Task: estimate the r²SCAN molecular dynamics result for the recoil ejection of SO2 from the surface of monolayer of MoS2, then modified (S replaced by 2 O: 5.7 per nm²) (kick along the outward normal to the group SO2 as a whole, which has 2 S-O bonds to the surface and whose S lies 0.71 Å below the highest atom, 1.40 nm² cell at 0 K, one trajectory after a recoil of 1.678 eV, the departing fragment being the kicked atoms with any ligands that hung on them, less any that have broken away) (remark: may be off, as the trajectory didn't conserve energy well).
Answer: total on-site magnetic moment of the departing fragment's atoms at 596.02 fs 0.00 μ_B

Q: What does r2SCAN meta-GGA give for vacancy-assisted vanadium migration in Ti₅Si₃ (P6₃/mcm) (substitutional on the Ti site, paired with V_Ti) (remark: not checked against measurements; activation energies built on it missed their lab check)?
A: The Em along [001] is 3.17 eV, the Em (3D), upper bound is 3.71 eV and the energy of the highest solute–vacancy exchange transition state above the lowest-energy solute–vacancy pair is 2.47 eV.

Q: What does r2SCAN meta-GGA give for N_O-V_O in α-SnO (P4/nmm) (defect charge of -1)?
A: The q_Bader(O) averaged over 2 atoms 4.1 Å from the defect center is -1.31 e, the q_Bader(O) averaged over 2 atoms 4.8 Å from the defect center is -1.32 e and the q_Bader(O) averaged over 2 atoms 4.9 Å from the defect center is -1.32 e.

Task: estimate the r2SCAN meta-GGA result for a Ga atom (bonded to 5 O; 3.43 Å from the defect) at an O vacancy holding two H (charge +2; as one H on metal and a hydroxyl; the missing O was bonded to 1 In, 2 Ga and 1 Zn; nearest metals Ga at 1.8 Å, Ga at 2.3 Å, In at 2.4 Å, Zn at 2.8 Å and Ga at 3.4 Å) in amorphous In-Ga-Zn-O (In:Ga:Zn = 2:3:1) (remark: such values missed their lab check; a learned potential made the glass; the sign means little, as η is near 1).
Answer: ⁷¹Ga NMR quadrupolar coupling parameter C_Q -13.6 MHz and quadrupole asymmetry parameter η 1

Q: What does DFT-LDA give for HfO₂, tetragonal, S.G. P42/nmc, cation sites 6.25% Mg and 6.25% Mo (no applied stress, one SQS realization with cell contents Hf₂₈Mg₂Mo₂O₆₄) (remark: the same calculation in r2SCAN+rVV10 missed its lab check; the tetragonal cell is distorted, and is tetragonal only on average)?
A: The total energy difference with respect to the polar Pca2_1 polymorph is 26.7 meV per formula unit.

Task: estimate the r²SCAN on HSE06 geometries result for Sc_Al-V_N in wurtzite AlN (P6₃mc) (charge +2, spin 1/2, about Cs symmetry, nucleus: Sc with 3 N at 2.01 to 2.06 Å, part of the defect and with the most spin).
Answer: Voronoi spin population of the atom 0.239 electrons

Task: estimate the r²SCAN with semicore states result for an O atom (bonded to 4 In at 2.09 to 2.35 Å) (the higher in coupling of 2 such) in amorphous In-Zn oxide (In:Zn = 2:1) (defect-free, quenched sample 7) (remark: such values missed their lab check; a learned potential made the glass).
Answer: ¹⁷O quadrupole coupling constant (C_Q) 2.28 MHz

Q: What does RPBE-D3//r²SCAN+rVV10 give for CoCp(CO)2 adsorbed on bare bixbyite In2O3(111) (not dissociated, surface concentration 0.56E14 cm-2) (remark: not checked against measurements)?
A: The E_slab+ads − E_slab − E_ads,free is -0.95 eV.